DFT results

Q: What does r2SCAN give for Ba₂CaP₂ (No. 14)?
A: The high-frequency dielectric constant ε_∞ (r2SCAN) is 6.83.

Q: What does r2SCAN give for DyPd₂Ga (101) (No. 62) (remark: on (101), S next to Dy, H to Pd)?
A: The dissociation barrier of adsorbed H₂S (r2SCAN) is 0.03 eV and the transition-state energy E_TS for dissociative adsorption of H₂S (r²SCAN) is -0.843 eV.

Task: estimate the r2SCAN result for Sc₂ZrN₂ (No. 71).
Answer: modulus of rigidity 108 GPa and modulus of elasticity 266 GPa

Task: estimate the r2SCAN result for CaSiH (No. 166).
Answer: net spin moment 0.0 μB/atom